Calculated properties

| Compound | Symmetry | Case | Method | Remark | Energy relative to the P-3m1 ordering with 29% unlike pairs [meV atom⁻¹] |
|---|---|---|---|---|---|
| Sc2Ge2Te5 | P-3m1 | P-3m1 order with 14% unlike pairs | LDA | doubtful: it includes the strain energy of another functional's geometry | -8.211 |